First-principles data

Crystal & Space group & Case & Functional & Remark & Result \\
\hline
Nb₄N₃ & I4/mmm, #139 & V impurity, Δμi ≤ 0 and vacancy E_f ≥ 0 as the only bounds on the rich limits, no limits from other compounds & r2SCAN meta-GGA & this method missed its lab check & equilibrium activation energy of diffusion by Nb vacancies, from its most stable site (Nb-rich) 4.95 eV; equilibrium activation energy of diffusion by Nb vacancies, from its most stable site (N-rich) 3.32 eV \\
NbSi2 & P6222 & dissolved Cu, rich limits set by the pure elements or spontaneous vacancies, ignoring other compounds & PBEsol on r2SCAN geometries & the same calculation in r2SCAN missed its lab check; this route is in doubt & equilibrium activation energy of diffusion by Nb vacancies, from its most stable site (Nb-rich) 11.22 eV; equilibrium activation energy of diffusion by Nb vacancies, from its most stable site (Si-rich) 6.28 eV \\